1. La3InTe2 [C2/m], temperature: 300: Boltzmann equation in the hybrid HSE06 mean relative phonon linewidth at 300 K (HSE06) 0.6 %
2. YPo [Fm-3m]: DFT-r2SCAN bulk elastic modulus 57 GPa
3. MoI3 [P6_3/mcm]: r2SCAN+U+rVV10 magnetic moment 0.0 μ_B/atom
4. In3Se2 [R-3m]: r2SCAN, from the Fermi surface mean plasma energy ħω_p 2.82 eV